DFT results

When SiC (cubic, F-43m) is measured, the smallest direct gap is 6.0 eV (300 K). At the HSE12s level, 8H-SiC shows a calculated min. direct gap of 3.912 eV.
According to rVV10, ordered Al<sub>2</sub>S<sub>2</sub>Te<sub>0.5</sub>Se<sub>0.5</sub> in Cm (-1.5% (100) biaxial strain) has a calculated min. direct gap of 1.110 eV.
According to LDA, ordered Ag<sub>2</sub>AuTa<sub>0.5</sub>Nb<sub>0.5</sub>S<sub>4</sub> in P-4m2 has a calculated min. direct gap of 1.287 eV.
According to HSE06, ordered Cd<sub>0.5</sub>Zn<sub>0.5</sub>S in R3m (-2.4% strain applied along the [0001] axis) has a calculated min. direct gap of 2.531 eV.